DFT results

At the LDA level, ordered Zr₀.₅Ti₀.₅PdSi₂ (Pm, No. 6) (-1% equibiaxial strain in (100)) shows a N(E) within ~0.2 eV of EF of 0.317 states/eV per atom. According to PBEsol, In₂GaPAs₂ (P3m1, No. 156) (uniaxial [0001] strain of +1%) has a volume per atom of 25.6 Å³/atom. According to r2SCAN, A15 Mo₃Al (Pm3̄n, No. 223) (-2.4% equibiaxial strain in (001)) has a density ρ of 8.924 g/cm^3, a mean distance to the closest neighbouring atom of 2.508 Å, a minimum distance from Al to its nearest neighbors of 2.702 Å, a maximum distance from Al to its first-shell neighbors of 2.784 Å and an out-of-plane strain normal to (001) of 1.395 %. Measurements on unstrained Mo3Al (Pm-3n) find a density of 8.619 g/cm³ (X-ray). According to HSEsol, Pb₂TiVO₆ (P4/mmm, No. 123) has a calculated electronic band gap of 0.00 eV. According to PBEsol, Ge₃HfO₈ (Immm, No. 71) (uniaxial [010] strain of -1.5%) has a CBM effective mass of 0.27 m_e. According to PBE, ordered Ta₀.₅Nb₀.₅N (P3̄m1, No. 164) (+2.4% equibiaxial strain in (0001)) has an out-of-plane strain normal to (0001) of -1.270 %. At the WC level, BaTaO3 (Pm-3m) (-3% biaxial strain in the (001) plane) shows a N(E) within ~0.2 eV of EF of 0.218 states/eV per atom. According to r2SCAN, Ti3B2Si (P63/mmc) (+1.6% biaxial strain in the (0001) plane, other dimensions held) has a calculated electronic band gap of 0.00 eV. According to HSE06@PBE, ordered WS₁.₇₅Se₀.₂₅ (Pm, No. 6) has a calculated electronic band gap of 1.31 eV. According to PBEsol, GeSiN₂O (Cm, No. 8) (uniaxial [001] strain of +1.2%) has a maximum distance from Si to its first-shell neighbors of 1.745 Å and a ⟨ε⊥⟩ of -0.132 %. At the PET-OMat-S (machine-learned potential) level, ordered Ba₀.₅Sr₀.₅HfO₃ (P4/mmm, No. 123) (P = 3 GPa) shows a volume per atom of 14.2 Å³/atom. According to SevenNet-0 (machine-learned potential), Mg₂HfSnO₆ (P4/mmm, No. 123) has a softest optical mode frequency at q = 0 (negative if unstable) of -239.5 cm^-1. According to PBEsol, LaGa5Al2O12 (R3) has a volume per atom of 10.1 Å³/atom. At the Tersoff (force field) level, Ge3Si (P-6m2) (-1.5% uniaxial strain along [0001]) shows a volume per atom of 21.7 Å³/atom. At the revPBE level, Fe₄CoNi₃ (P4mm, No. 99) ((100)-plane biaxial strain: +2.4%, cell clamped out of plane) shows a N(E) within ~0.2 eV of EF of 0.990 states/eV per atom, a spin polarization ratio near the Fermi energy of -60.11 % and a maximum spin magnetic moment on a single atom of 2.631 μ_B. According to HSE06@PBE, GeO₂ (germanium dioxide) (C2/c, No. 15) (+1% equibiaxial strain in (001)) has a calculated electronic band gap of 5.45 eV. In the lab, unstrained GeO2 (rutile, P42/mnm) shows a band gap of 4.68 eV.